When orthorhombic GeSb2S2Te2 (space group #25) is calculated with LDA (remark: doubtful: it includes the strain energy of another functional's geometry), the enthalpy of formation is -0.09 eV per atom. We ran rev-vdW-DF2 on P4SO7 (space group P-1) and found that its enthalpy of formation is -1.69 eV per atom. We ran r2SCAN on orthorhombic Sc4Te3Se (space group #65) (ε_[100] = +2.4%, uniaxial) and found that its a is 8.405 Å, its unit-cell parameter b is 11.60 Å, its c-axis lattice parameter is 4.024 Å, its crystal density is 5.433 g cm⁻³, its mean nearest-neighbor separation is 2.795 Å and its shortest bond length from Sc to its first coordination sphere is 2.661 Å. We ran PBEsol on tetragonal Ti5Ag3 (space group #123) (remark: doubtful) and found that its maximum spin magnetic moment on a single atom is 0.544 μB. When triclinic C6H8Al2O4 (space group #2) (ε_[001] = -1%, uniaxial) is calculated with GW (G0W0 from HSE06), the calculated electronic band gap is 5.24 eV. When tetragonal La2Rh4CoAs3 (space group #115) is calculated with PBEsol, the crystal density is 9.155 g cm⁻³, the mean nearest-neighbor separation is 2.597 Å, the a is 4.190 Å, the c-axis lattice parameter is 10.05 Å and the average of the 4 shortest interatomic distances from the Co site is 2.426 Å. We ran N12 on CoCu3Al4 (space group P4/mmm) (remark: doubtful: it includes the strain energy of another functional's geometry) and found that its enthalpy of formation is -0.30 eV per atom. We ran MACE-MPA-0 (machine-learned potential) on Ni2CuAl4 (space group R-3m) and found that its elastic stiffness constant C44 is 60.90 GPa, its Hill-averaged Poisson ratio is 0.286, its polycrystalline longitudinal sound velocity is 6.623 km/s, its shear sound speed (polycrystalline) is 3.627 km/s and its Θ_D (elastic) is 506.2 K.